DFT results

ordered Mg0.5Zn0.5FeTiP3O12 [R3, #146] by r²SCAN+U -> formation energy from the elements -2.56 eV per atom
GdCuS2 [P21/c, #14] by r²SCAN -> mass density 6.24 g/cc, energy above the convex hull of competing phases -24 meV/atom, cohesive energy of the solid 5.05 eV per atom
BiTaO4 [Pnna] by an optimally tuned hybrid (PBE-based, with a spin-orbit correction) -> calculated Eg,dir − Eg,fund (OT hybrid functional) 0.00 eV
Y12Cu5In [Immm, #71] by r²SCAN -> shear elastic modulus 26 GPa, elastic modulus (E) 68 GPa
calcium orthosilicate [Imma, #74] by HSE06 -> calculated bandgap 5.64 eV
MgTeO4 [P2/c, #13] by HSE06+D3 -> calculated minimum direct energy gap 4.05 eV, calculated energy gap including spin-orbit interaction 3.94 eV, mass density 5.59 g/cc, energy above the convex hull of competing phases -55 meV/atom
Zr2Ta3Si4 [Pnma, #62] by r²SCAN -> shear elastic modulus 116 GPa, elastic modulus (E) 289 GPa
Ba2Ca2Al15(01-12) slab [R-3m, #166] by GGA-PBEsol -> work function Φ 3.36 eV